Computed values

Compound; Space group; Functional; Remark; Directionally averaged hole effective mass (harmonic mean) [mₑ]
Ca₂GaNbO₆; #87; r2SCAN; doubtful; 2.056
K₂AgLiTeSe; #24; LDA; doubtful; 0.403